First-principles data

compound  case  method  remark  ⁵¹V nuclear quadrupole coupling constant (NQCC) [MHz]
4H-SiC  substitutional vanadium impurity at the silicon site neighboring a substitutional phosphorus impurity at the carbon site, 4H polytype, charge 0, spin 1, on the quasi-cubic site of C and the quasi-cubic site of Si, about C3v symmetry, nucleus: V with 4 C at 1.99 to 2.47 Å and 1 P at 2.28 Å, part of the defect and with the most spin  PBEsol on HSE06 geometries  not checked against measurements  -0.42